Calculated properties

| Formula | System | Theory | Remark | Result |
|---|---|---|---|---|
| amorphous InGaZnO₄ (a-InGaZnO₄) | O atom (neighbours Ga at 1.85 Å (which has 4 O), Zn at 1.87 Å (3 O), In at 2.27 Å (6 O), In at 2.39 Å (6 O); 3.02 Å from the defect) at an O vacancy (charge 0; the missing O was bonded to 2 Ga and 1 Zn; nearest metals Ga at 1.6 Å, Ga at 1.6 Å, Zn at 2.0 Å, Zn at 3.8 Å and In at 3.8 Å) | DFT-r2SCAN | such values missed their lab check; a learned potential made the glass | electric quadrupole coupling constant C_Q of the O-17 nucleus 3.19 MHz; η_Q 0.33 |
| gas-phase dissociation InMe2(NHMe)⁺ → InMe(NHMe) + CH3⁺ | - | ωB97M-V//ωB97X-D3(BJ) | not checked against measurements | 0 K dissociation energy 5.13 eV |
| +2 charged peroxide defect (self-trapped holes) in amorphous indium gallium zinc oxide (In:Ga:Zn = 1:3:2) | in the few-Å vicinity of a VBM O atom, initially threefold coordinated (Ga 1.84 Å, Ga 1.86 Å, Zn 1.97 Å), electron chemical potential at the CBM, w.r.t. the pristine film | DD-PBE0 | a learned potential made the glass; not checked against measurements, and a related check on crystals missed; one site in one model | defect formation energy, q = +2 5.07 eV |
| free-standing ZrO₂ slab (parent phase: monoclinic P21/c, orientation: (010), cation layers: 6) | 1 O per face in a 27 Å² surface unit cell, each replaced with 2 F | one-shot HSE06 on r²SCAN+rVV10 orbitals and geometries | not checked against measurements | γ_surf (mean of both faces, relative to the crystal and free HF and H2O at 0 K) 0.15 J/m^2; E − E_ref (ref.: bulk monoclinic P21/c with isolated HF and H₂O at 0 K) 41.2 meV per cation; oxygen-to-fluorine substitution energy of the bare film per O replaced by 2 F (reactant HF, byproduct H₂O, negative if favorable) -1.919 eV; ionization potential change ΔI compared with the bare slab (bulk valence band top to vacuum level, both faces averaged) 0.17 eV |
| gas-phase dissociative electron attachment e⁻ + LaH(vinyl)2 → La(vinyl)2⁻ + H | - | PBE0-D3(BJ)//ωB97X-D3(BJ) | not checked against measurements | thermodynamic threshold (T = 0 K) 2.33 eV |
| antipolar orthorhombic (Pbca) HfO2 with Se on 6.25% of the anion sites | variable-cell relaxation to zero stress, Hf₃₂O₆₀Se₄ supercell | DFT-PBEsol | not checked against measurements | energy difference from the polar Pca2_1 phase, E − E(Pca2_1) -18.8 meV per formula unit |
| cyclo[CH2CH2CH2CH2CHCH] adsorbed on Ru(0001) | - | optB88-vdW//rev-vdW-DF2 | the same calculation in rev-vdW-DF2 missed its lab check on binding energies | ΔG_ads (harmonic approximation, 200 °C, 10 Pa) -0.13 eV; ΔG_ads (harmonic approximation, 300 °C, 10 Pa) 0.14 eV; ΔG_ads (harmonic approximation, 400 °C, 10 Pa) 0.41 eV |
| otherwise H-covered Si(110) | band of the scissor of SiH2 bonded to two Si (one mode per cell) at the reacting site after the step Si2H6(g) → Si2H5* + H* (at two bonded surface atoms (bare Si and bare Si)), 1.3 nm² cell | rev-vdW-DF2 | the product may have lower forms | harmonic vibrational wavenumber ν̃ 878 cm^-1 |
| SiClOH* dissociation to SiOH* + Cl* over the hexagonal MoSi₂(10-11) surface with Si termination | - | harmonic transition-state theory on optB88-vdW//rev-vdW-DF2 | the same calculation in rev-vdW-DF2 missed its lab check on barriers | log₁₀ of the forward rate constant k_f (s⁻¹) at 200 °C 9.6; log₁₀ of the forward rate constant k_f (s⁻¹) at 300 °C 10.4; log₁₀ of the forward rate constant k_f (s⁻¹) at 400 °C 10.9; log10(k_rev/s⁻¹) at 300 °C, per site at unit coverages 7.2 |
| In2O3 (Ia-3) with Hf on 3.12% of the In sites (9.5×10²⁰ cm⁻³) | periodic array of neutral dopants, site beside 6 O, at the undoped r2SCAN lattice, site symmetry 2, no spin-orbit coupling | HSE06 on r²SCAN geometries | this method missed its lab check; another form is close in energy, and other methods may prefer it | E_F relative to the VB edge 3.771 eV; blue shift of the absorption edge 1.197 eV; electron conductivity effective mass 0.377 m_0; ω_p (unscreened) 1.87 eV |
| dehydrated amorphous SiO₂ surface exposing strained silicon atoms and bearing 1.4 free OH groups per square nanometer | O atom (bonded to C and Si, and to Si of the surface) of intact adsorbed SiMe3(OMe), coverage = 0.69/nm2 | r²SCAN on r²SCAN+rVV10 geometries | one small patch, and a learned potential made the glass; the surface is metastable, as it has a lower form | Q_Bader of O (ground state) -1.44 e; Bader charge on O in the core-hole state, including the charge of the hole -0.85 e; increase in the adsorbate's Bader electron population with the core hole (an overestimate of the charge transfer) 0.13 |
| gaseous SiBr3I⁻ | doublet, anion of: tribromoiodosilane | ωB97X-D3(BJ) | - | shortest Si–Br bond length (central atom to ligand) 2.275 angstrom; largest Si–Br separation between centre and ligand 2.382 angstrom; r(Si-I) 2.695 angstrom; narrowest Br–Si–Br angle 100 degrees; widest Br–Si–Br angle 103 degrees; minimum bond angle θ(Br–Si–I) 100 degrees |
| Si₂₈B₆P₄O₇₅ model of BPSG with three B and two P for every 14 Si | reaction P-O + NH3 → P-NH2 + H-O of one molecule with one P-O bond, at a representative 1.56 Å P–O bond, attacked P coordinated by 4 O, leaving O by 1 P and 1 Si, P–O–Si angle 151° | r²SCAN on r²SCAN+rVV10 geometries | barely checked against measurements; the glass is a bond-switching model; probably about 0.2 eV too low, to judge by coupled cluster on molecules; the highest of 2 saddles; the H passes by way of another atom; a higher saddle may lie on the way | transition state energy E_TS (referenced to the free gas and pristine glass) 1.78 eV; E_a (from the molecule's lowest state next to the bond) 1.91 eV |
| bare (111) face of platinum | reaction Ru(dmbd)(CO)3 → C9H9O3Ru* + H* (by C-H scission; Ru(dmbd)(CO)3 = tricarbonyl(2,3-dimethylbutadiene)ruthenium), 1.07 nm² of surface per supercell | r²SCAN+rVV10 | its electronic state is in doubt | Bader partial charge on the reacting C atom in the transition-state structure -0.16 e; Bader partial charge on the reacting H atom in the transition-state structure 0.06 e |
| ligand loss on Ir(211) (Ir(acac)3* → Ir(acac)2* + acac*) | acac: acetylacetonate | rev-vdW-DF2 | this method puts whole depositions too far uphill | reaction energy with each species adsorbed separately -3.38 eV |
| pair of neutral He and Tc atoms in vacuum | spin-polarized (unrestricted), lowest state found | scalar-relativistic ωB97M-V | unlike r2SCAN's | number of excess majority-spin electrons at a distance of 0.1 Å 1; number of excess majority-spin electrons at a distance of 1.6 Å 3 |
| sinoite (disilicon dinitride oxide) | substitutional Zn on the Si site (Zn_Si), charge +1, spin 3/2, about C1 symmetry, nucleus: N with 2 Si at 1.74 to 1.75 Å and 1 Zn at 1.92 Å, 3.02 Å from the atom with the most spin | DFT-HSE06 | not fully relaxed | nitrogen-14 hyperfine interaction tensor eigenvalue closest to zero -3.59 MHz; intermediate-magnitude principal value of the ¹⁴N hyperfine tensor -4.00 MHz; ¹⁴N hyperfine A-tensor eigenvalue with the largest absolute value 33.5 MHz; core spin-polarisation contribution to the ¹⁴N Fermi contact term -12.3 MHz |
| the gas-phase ligand exchange Ru(C2H5)Cp(CO)2 + Si2H6 → RuHCp(CO)2 + CH3CH2SiH2SiH3 | - | PW6B95-D3(BJ)//ωB97X-D3(BJ) | not checked against measurements | H(products) − H(reactants) at 298 K -59.5 kJ/mol |
| gaseous TiO(OH) | name: hydroxooxotitanium | binary-encounter-Bethe (BEB) theory on Hartree-Fock orbitals with an ωB97M-V threshold | not checked against measurements; its ionization threshold is unsure; Hartree-Fock's electronic state may differ from DFT's | Maxwellian electron-impact ionization rate coefficient at T_e = 2 eV 2.3e-16 m³/s; Maxwellian electron-impact ionization rate coefficient at T_e = 3 eV 1.7e-15 m³/s; Maxwellian electron-impact ionization rate coefficient at T_e = 5 eV 1e-14 m³/s; Maxwellian electron-impact ionization rate coefficient at T_e = 10 eV 4.9e-14 m³/s |
| CF₃COOH on clean Cu₂O(111) | adsorbed without dissociation, 0.81/nm² | r²SCAN+rVV10 | at best metastable, as a reacted form is lower in r2SCAN+rVV10 | deformation energy of the substrate 0.39 eV; adsorbate deformation energy 0.17 eV; E_int between the deformed adsorbate and surface -1.47 eV; adsorption energy contribution from nonlocal vdW correlation -0.31 eV |
| the reaction CH3CNHCH2* → CH3CNCH2* + H* on Ni/Si-terminated NiSi(111) | - | optB88-vdW//rev-vdW-DF2 | not checked against measurements | reaction energy with each species adsorbed separately -0.41 eV |
| bare Mo(110) against amorphous Si₃N₄ having 4.3 NH₂ and 4.3 NH sites per nm² | initial uptake of Mo(CO)6 after the inhibitor methanesulfonic acid (100 Pa; a layer with a one-molecule gap in each cell wherever it stays), under 10 Pa of precursor | transition-state theory on r²SCAN+rVV10 (no better than guessing on published processes) | this method missed its lab check on sticking probabilities; first steps on ideal surfaces, not a film's selectivity; one patch of a glass that a learned potential made; the slab has a lower form; this approach missed its lab check on selectivity; uptake on Mo(110) may be too low; uptake on Si3N4 may be too high | log10 uptake rate on Mo(110) minus log10 uptake rate on Si₃N₄ at 150 °C 0.0; log10 uptake rate on Mo(110) minus log10 uptake rate on Si₃N₄ at 250 °C -0.6; log10 uptake rate on Mo(110) minus log10 uptake rate on Si₃N₄ at 350 °C -1.0 |
| gas-phase InCl(PH₃) fragmenting into In(PH₃) and atomic chlorine | - | ωB97M-V//ωB97X-D3(BJ) | not checked against measurements | dissociation energy at 0 K 4.54 eV |
| atomic N adsorbed on Si-terminated MnP-type RhSi(011) (axes b < a < c) | - | rev-vdW-DF2 | this method missed its lab check | formation energy referenced to gas-phase NH₃ and H₂ 1.53 eV |